First-principles data

We ran DFT-r2SCAN on an Al atom inserted into amorphous Si4O5N2 (total cell charge 0, mean over cells of the lowest-energy site) (remark: not checked against measurements; a learned potential made the glass; charge or spin leaves the guest in some cells) and found that its insertion energy relative to bulk Al is 0.08 eV and its solution energy relative to an isolated Al atom is -3.51 eV.
When CCCH2O(ads) → CCCHO(ads) + H(ads) on the Cu(111) surface is calculated with optB88-vdW//rev-vdW-DF2 (remark: the same calculation in rev-vdW-DF2 missed its lab check), the activation energy from the adsorbed reactant is 1.15 eV.
We ran LAK on r2SCAN geometries on an In atom (bonded to 6 O at 2.11 to 2.25 Å) (the lower in coupling of 2 such) in amorphous In2O3 (defect-free, quenched sample 4) (remark: such values missed their lab check, which had only other elements; a learned potential made the glass) and found that its C_Q (e²qQ/h) of ¹¹⁵In is 117 MHz.
When Cu(dmap)2 adsorbed on Al-terminated θ-CuAl2(001) (dmap: 1-dimethylamino-2-propoxide) is calculated with RPBE//rev-vdW-DF2 (remark: the same calculation in rev-vdW-DF2 missed its lab check on binding energies), the adsorption free energy in the harmonic approximation at 200 °C and 10 Pa is -1.15 eV, the adsorption free energy in the harmonic approximation at 300 °C and 10 Pa is -0.85 eV and the adsorption free energy in the harmonic approximation at 400 °C and 10 Pa is -0.54 eV.
When an As dopant on an O site (AsO) in lead zirconate titanate 50/50 in R3m (at the 9b position, nearest neighbors 1 Zr, 1 Ti and 1 Pb, mean distance 2.19 Å) is calculated with r2SCAN with HSE06 band edges (remark: an unsure finite-size correction; the host's gap is unsure; this method missed its lab check), the (5+/3+) defect level above the top of the valence band is 2.10 eV and the (5+/3+) defect level below the bottom of the conduction band is 1.78 eV.
We ran B2GP-PLYP-D3(BJ)//ωB97X-D3(BJ) on gaseous SiHFBr2 (name: dibromofluorosilane) and found that its IP_vert is 11.01 eV and its IE_ad is 10.56 eV.
We ran PBE0-D3(BJ)//ωB97X-D3(BJ) on the gas-phase dissociative electron attachment e⁻ + TiCl3(O2CH) → TiCl3 + O2CH⁻ (remark: not checked against measurements) and found that its thermodynamic threshold energy at 0 K is 0.46 eV.
We ran PW6B95-D3(BJ)//ωB97X-D3(BJ) on the gas-phase reaction HfCp2Cl2 + SiH(OSiH3)3 → HfHCp2Cl + SiCl(OSiH3)3 (second reactant: a molecular model of a hydride; surface modeled: silica) (remark: not checked against measurements) and found that its 298 K reaction enthalpy is 70.8 kJ mol⁻¹.
When an adlayer of atomic P on Ni-terminated δ-Ni2Si(100) (axes b < a < c) (supercell area of 1.05 nm²) is calculated with rev-vdW-DF2 (remark: not checked against measurements; at best metastable in rev-vdW-DF2), the integral formation energy per adsorbate at 17.2 nm⁻², PH3(g)/H2(g) references is -0.45 eV.
When a substitutional Se impurity adjacent to a substitutional Se impurity (SeSi–SeSi) in elemental silicon (M_tot = 0 μ_B at q = +2, M_tot = 1 μ_B at q = +1) is calculated with DFT-HSE06 (remark: such energies were too low in their lab check), the vertical emission energy for radiative electron capture at charge state +2 is 0.36 eV, the vertical photoionization energy for electron emission from charge state +1 is 0.40 eV, the vertical PL energy, valence band hole captured by the defect at q = +1 is 0.73 eV and the E_abs for hole photoemission to the valence band from q = +2 (vertical) is 0.78 eV.
When defect-free O site near the all-amorphous interface of HfO2 on In2O3 (5.5 Å into the amorphous HfO2 from interface 2, total charge +1, reaction: O-H → H on another O, sought towards the channel's middle) is calculated with HISS (remark: one path at one site in one model; not checked against measurements), the barrier height for the reverse reaction is 0.15 eV.
When hydroxylated rutile SnO2(110), with 4.7 terminal OH and 4.7 bridging OH per nm², after adsorbing 3.1 HF per nm² (1.29 nm² supercell) is calculated with r2SCAN+rVV10 (remark: from a provisional projection; sensitive to the slab's thickness), the mean ICOHP per F-Sn bond, added F with 1 Sn neighbors is -5.10 eV and the average F–Sn ICOBI of added F atoms coordinated to 1 Sn is 0.47.
We ran HSE06 on r2SCAN geometries on an In atom (with a share of the trapped electrons; neighbours O at 2.16, 2.19, 2.22 and 2.28 Å; nearest metal Zn at 2.77 Å; 1.89 Å from the defect) at an O vacancy (charge 0; the missing O was bonded to 2 In and 2 Zn; nearest metals Zn at 1.5 Å, In at 1.9 Å, In at 2.4 Å, Zn at 2.6 Å and Zn at 3.0 Å) in amorphous indium zinc oxide with an atomic In:Zn ratio of 1:3 (remark: such values missed their lab check, which had only other elements; a learned potential made the glass; it may ionize in a larger cell; includes a lasting rearrangement of the glass) and found that its C_Q (e²qQ/h) of ¹¹⁵In is 311 MHz and its electric field gradient asymmetry parameter is 0.61.
We ran PBEsol on HSE06 geometries on F in an interstitial position adjacent to H in an interstitial position (F_i–H_i) in monoclinic hafnium(IV) oxide (charge -1, spin 1/2, about C1 symmetry, nucleus: Hf with 7 O at 2.07 to 2.25 Å, 3.19 Å from the atom with the most spin) (remark: this charge is never the stable one) and found that its atomic spin population (Voronoi partitioning) is 0.138 electrons.
We ran r2SCAN+rVV10 on an isolated slab with 12 metal-atom layers built from bulk ferroelectric Pca21 Hf0.5Zr0.5O2 in the (001) orientation (adsorbate-free, polar axis c, Hf and Zr ordered in alternate layers, +/− faces defined by the as-cleaved polarization) (remark: not checked against measurements; the film left that phase as it relaxed, and what it became depends on the search) and found that its interlayer spacing between cation layers 7 and 8 (numbered from the positively polarized surface) is 2.648 Å, its interlayer spacing between cation layers 8 and 9 (numbered from the positively polarized surface) is 2.634 Å, its interlayer spacing between cation layers 9 and 10 (numbered from the positively polarized surface) is 2.642 Å, its interlayer spacing between cation layers 10 and 11 (numbered from the positively polarized surface) is 2.633 Å and its interlayer spacing between cation layers 11 and 12 (numbered from the positively polarized surface) is 2.658 Å.
We ran r2SCAN with semicore states on an O atom (bonded to 2 In and 1 Ga at 1.82 to 2.09 Å) in a-InGaZnO (In:Ga:Zn = 1:1:2) (no defects, quench #5) (remark: such values missed their lab check; a learned potential made the glass) and found that its NQCC C_Q for ¹⁷O is 5.40 MHz.